Computed values

With PBEsol, we obtain for a cadmium substitutional on titanium in Ruddlesden–Popper Sr3Ti2O7 in I4/mmm, #139 (1 in 8) a ΔE_sub of 10.34 eV.